First-principles data

## AlPb3 [Pm-3m]
DFT (PBEsol) results
atomic volume: 27.6 Å³/atom

## Al3As2Sb [P3m1]
DFT (PBE) results
elastic tensor component C13: 27.99 GPa
elastic tensor component C33: 128.1 GPa
elastic tensor component C44: 27.93 GPa
Poisson's ratio (Hill): 0.259
theoretical Vickers hardness (Hv, empirical model): 5.160 GPa

## ordered Cd0.5Zn0.5Se [P3m1]
Stillinger-Weber (force field) results
atomic volume: 25.1 Å³/atom

## intermetallic W2Mo5(0 0 1) slab [C2/m], 15.5 Å thin film
MACE-MPA-0 (machine-learned potential) results
E_surf: 3.37 J m-2

## Hf4CN3 [Pm-3m], neutral C vacancy, 32-atom cell
DFT (PBE) results
average outward relaxation of the first-neighbor shell around the defect: 0.062 Å
largest displacement magnitude among host-lattice atoms: 0.062 Å

## intermetallic AuCuSn8(0 1 0) slab [C222], 17.6 Å thin film
DFT (PBE) results
work function Φ: 3.99 eV

## indium gallium aluminum phosphide InGaAl2P4 [R3m], (11-20) slab, 3.9 Å thin film
DFT (PBEsol) results
valence band maximum below the vacuum level: 5.79 eV

## W3MoSi8 [C2/m], Sn substituting for Si (site 1 of 3), 1 in 24
DFT (PBE) results
substitution energy E_sub: 2.23 eV